Simulation summary

formula; system; method; remark; IP [eV]
ordered WS1.5Se0.5; atomically thin sheet, +1.5% biaxial strain in its plane; PBEsol; doubtful; 5.4